Calculations on Cu₃VTe₃S in #160 with r²SCAN yield a mean Cu Bader volume of 15.5 Å3, a mean V Bader volume of 11.0 Å3, a mean Te Bader volume of 36.3 Å3 and a mean S Bader volume of 26.7 Å3.

Calculations on Sr3Ca4Bi4 in Immm with r2SCAN+rVV10 yield a mean Sr Bader volume of 24.1 Å3, a mean Ca Bader volume of 17.4 Å3 and a mean Bi Bader volume of 62.5 Å3.

With r²SCAN, we obtain for K₂TlAl₃F₁₂ in #166 a mean K Bader volume of 22.8 Å3, a mean Tl Bader volume of 25.4 Å3, a mean Al Bader volume of 3.0 Å3 and a mean F Bader volume of 14.7 Å3.

Calculations on Ca₃Cu₂O₄Br₂ in #139 with r2SCAN+U+rVV10 yield a mean Ca Bader volume of 12.0 Å3, a mean Cu Bader volume of 10.1 Å3, a mean O Bader volume of 12.1 Å3 and a mean Br Bader volume of 34.2 Å3.

With r²SCAN, we obtain for Ba₃MgAg in #63 a mean Ba Bader volume of 41.2 Å3, a mean Mg Bader volume of 46.4 Å3 and a mean Ag Bader volume of 47.4 Å3.

Calculations on La₂IrGa₁₀ in #139 with r²SCAN yield a mean La Bader volume of 23.2 Å3, a mean Ir Bader volume of 23.0 Å3 and a mean Ga Bader volume of 18.4 Å3.

Calculations on TiNi₂Ga₂ in #59 with r²SCAN yield a mean Ti Bader volume of 10.2 Å3, a mean Ni Bader volume of 14.6 Å3 and a mean Ga Bader volume of 15.3 Å3.

Calculations on Pb5CdTe6 in C2/m with r2SCAN+rVV10 yield a mean Pb Bader volume of 27.5 Å3, a mean Cd Bader volume of 21.0 Å3 and a mean Te Bader volume of 39.7 Å3.